Simulation summary

Task: estimate the r²SCAN+rVV10 with HSE06 band edges result for Ge(110) with a CuInS2(101) overlayer, fit 2.
Answer: valence-band edge of the film above that of the substrate -0.856 eV and conduction-band edge of the film above that of the substrate -0.338 eV

Q: What does r²SCAN+rVV10 with HSE06 band edges give for YScO3(001) with a LaTaO4(001) overlayer, fit 4?
A: The valence-band edge of the film above that of the substrate is -0.306 eV and the conduction-band edge of the film above that of the substrate is -1.61 eV.

Q: What does r²SCAN+rVV10 with HSE06 band edges give for SrMg2N2(10-11) with an AlN(11-20) overlayer, fit 3?
A: The valence-band edge of the film above that of the substrate is -1.18 eV and the conduction-band edge of the film above that of the substrate is 1.52 eV.

Task: estimate the r²SCAN+rVV10 with HSE06 band edges result for AlP(100) with an Ag2O3(010) overlayer.
Answer: valence-band edge of the film above that of the substrate -0.811 eV and conduction-band edge of the film above that of the substrate -1.38 eV